First-principles data

PET-OMat-S (machine-learned potential) predicts that the (1 0 1) surface of tetragonal Co4Fe [No. 87] (7.6 Å thick film) has a surface formation energy of 2.56 J/m^2.
r2SCAN+rVV10 gives the (10-10) surface of rhombohedral Au6SiSr [No. 166] (5.8 Å thick film) (remark: doubtful: it includes the strain energy of another functional's geometry) a surface formation energy of 0.97 J/m^2.